Computed values

r²SCAN run on CePdSn (Pnma) finished: nearest-neighbour Pd–Sn distance = 2.73 Å, nearest-neighbour Ce–Pd distance = 3.13 Å
r2SCAN+U run on MnInGaO4 (Imma) finished: nearest-neighbour Ga–O distance = 1.88 Å, nearest-neighbour In–O distance = 2.16 Å, nearest-neighbour Mn–O distance = 2.19 Å
r²SCAN run on Pd3Pt3Sn2 (Pmmm) finished: nearest-neighbour Pt–Sn distance = 2.82 Å, shortest Pd–Pd bond length = 2.83 Å, nearest-neighbour Pd–Pt distance = 2.83 Å, nearest-neighbour Pd–Sn distance = 2.83 Å
r2SCAN+U+rVV10 run on TlCrVCl6 (P-31c) finished: nearest-neighbour Cr–Cl distance = 2.37 Å, nearest-neighbour V–Cl distance = 2.48 Å, nearest-neighbour Tl–Cl distance = 3.14 Å
r2SCAN+U+rVV10 run on CsTlMnBr4 (P21/m) finished: nearest-neighbour Mn–Br distance = 2.48 Å, nearest-neighbour Tl–Br distance = 3.27 Å, nearest-neighbour Cs–Br distance = 3.51 Å
r2SCAN+rVV10 run on ordered BaTe0.25S0.75 (Cmmm) finished: nearest-neighbour Ba–S distance = 3.18 Å, nearest-neighbour Ba–Te distance = 3.37 Å
r²SCAN run on Hf4Mn3Co (P2/m) finished: nearest-neighbour Hf–Co distance = 2.72 Å, nearest-neighbour Hf–Mn distance = 2.74 Å
r²SCAN run on Ag6InGa8 (R-3) finished: shortest Ga–Ga bond length = 2.65 Å, nearest-neighbour Ag–Ga distance = 2.69 Å, nearest-neighbour Ag–In distance = 2.93 Å
r²SCAN run on LaYRhGe (Amm2) finished: nearest-neighbour La–Rh distance = 2.54 Å, nearest-neighbour Rh–Ge distance = 2.63 Å, nearest-neighbour Y–Ge distance = 2.93 Å
r2SCAN+rVV10 run on TlGa5I6 (C2/m) finished: nearest-neighbour Ga–I distance = 3.19 Å, nearest-neighbour Tl–I distance = 3.39 Å
r²SCAN run on La2Cu3Zn5 (P-4m2) finished: shortest Cu–Cu bond length = 2.45 Å, nearest-neighbour Cu–Zn distance = 2.45 Å, shortest Zn–Zn bond length = 2.55 Å, nearest-neighbour La–Cu distance = 3.22 Å
r2SCAN+rVV10 run on TaI5Cl6 (P-1) finished: nearest-neighbour Ta–Cl distance = 2.34 Å, shortest I–I bond length = 2.72 Å
r2SCAN+rVV10 run on C6H16N6NiS2 (P-1) finished: nearest-neighbour N–H distance = 1.01 Å, nearest-neighbour C–H distance = 1.09 Å, nearest-neighbour C–N distance = 1.30 Å, shortest N–N bond length = 1.45 Å, nearest-neighbour C–S distance = 1.74 Å, nearest-neighbour Ni–N distance = 1.95 Å
r²SCAN run on Li3Zr4F19 (P-1) finished: nearest-neighbour Li–F distance = 1.89 Å, nearest-neighbour Zr–F distance = 1.94 Å
r²SCAN run on SrIn2As2O7 (R32) finished: nearest-neighbour As–O distance = 1.78 Å, nearest-neighbour In–O distance = 1.96 Å, nearest-neighbour Sr–O distance = 2.58 Å
r²SCAN run on CeRuGeSi (P2_1/m) finished: nearest-neighbour Ru–Si distance = 2.35 Å, nearest-neighbour Ru–Ge distance = 2.46 Å, nearest-neighbour Ce–Si distance = 3.00 Å
r²SCAN run on Na2LiCe3S6 (C2/m) finished: nearest-neighbour Ce–S distance = 2.85 Å, nearest-neighbour Li–S distance = 2.90 Å, nearest-neighbour Na–S distance = 2.94 Å
r2SCAN+rVV10 run on La8Bi3AsTe4 (R-3m) finished: nearest-neighbour La–As distance = 3.11 Å, nearest-neighbour La–Bi distance = 3.24 Å, nearest-neighbour La–Te distance = 3.25 Å
r²SCAN run on CaCu2Sn2 (C2/m) finished: shortest Cu–Cu bond length = 2.52 Å, nearest-neighbour Cu–Sn distance = 2.60 Å, nearest-neighbour Ca–Cu distance = 3.12 Å
r2SCAN+rVV10 run on C18H10N2SSe (Pmn2_1) finished: nearest-neighbour C–H distance = 1.08 Å, nearest-neighbour C–N distance = 1.31 Å, shortest C–C bond length = 1.37 Å, nearest-neighbour C–S distance = 1.76 Å, nearest-neighbour C–Se distance = 1.91 Å
r²SCAN run on CaHgP2O7 (P-1) finished: nearest-neighbour P–O distance = 1.51 Å, nearest-neighbour Hg–O distance = 2.30 Å, nearest-neighbour Ca–O distance = 2.36 Å
r²SCAN run on Sr4Pt2Cu (R-3m) finished: nearest-neighbour Sr–Pt distance = 3.17 Å, nearest-neighbour Sr–Cu distance = 3.19 Å
r2SCAN+rVV10 run on Na4Tm3ScTe8 (R-3m) finished: nearest-neighbour Sc–Te distance = 2.97 Å, nearest-neighbour Tm–Te distance = 3.03 Å, nearest-neighbour Na–Te distance = 3.18 Å
r2SCAN+rVV10 run on SrAcAsSe (R3m) finished: nearest-neighbour Ac–As distance = 3.10 Å, nearest-neighbour Sr–As distance = 3.17 Å, nearest-neighbour Sr–Se distance = 3.21 Å